{"compound": "orthorhombic Al3Cu2Ni4Mn3", "space_group": "Immm, orthorhombic", "method": "PBE", "magnetization μ_0M (PBE) [T]": 0.92}
{"compound": "tetragonal MnSrSi", "space_group": "P4/nmm, tetragonal", "method": "PBE", "magnetization μ_0M (PBE) [T]": 0.00}
{"compound": "tetragonal CrKF4", "space_group": "P4/mmm, tetragonal", "method": "PBE", "magnetization μ_0M (PBE) [T]": 0.00}